Task: estimate the RPBE//rev-vdW-DF2 result for the dissociation of Rh(acac)3* into Rh(acac)2* and acac* on Rh(211) with 5.6 preadsorbed O atoms per nm² (1.78 nm² cell, acac: acetylacetonate) (remark: DFT didn't follow the whole path; the clean surface's value is doubtful; it binds differently on the clean surface).
Answer: TS energy shift, covered minus clean surface, gas-referenced 0.36 eV

Q: What does rev-vdW-DF2 give for the reaction Ir(EtCp)(cod)* → Ir(EtCp)* + cod* on Ir(111) precovered with 3.7 CO per nm² (1.61 nm² cell, cod: 1,5-cyclooctadiene) (remark: this method missed its lab check on clean surfaces' barriers; the barrier may be too high, as the path starts above the reactants' lowest state; a lower path, on which other bonds change too, may exist; DFT didn't follow the whole path; it binds differently on the clean surface; the clean surface's value is doubtful)?
A: The TS energy shift, covered minus clean surface, gas-referenced is 0.10 eV.

Task: estimate the rev-vdW-DF2 result for CH3CH(CH3)OH* → CH3C(CH3)OH* + H*, Ru(0001), 1.9 chd nm⁻² precoverage (1.59 nm² cell, chd: 1,3-cyclohexadiene) (remark: this method missed its lab check on clean surfaces' barriers; the clean surface's cell may differ in width).
Answer: TS energy shift, covered minus clean surface, gas-referenced 0.20 eV